DFT results

With GFN1-xTB (tight binding), we obtain for ordered InP0.5As0.5 [P-3m1] (P-3m1-type order, 25% pairs of dissimilar atoms) (remark: doubtful: it relaxed to a cell whose proportions differ from the given one's by over 8%) an energy relative to the P-3m1 order with 12% unlike pairs of 5.273 meV/atom.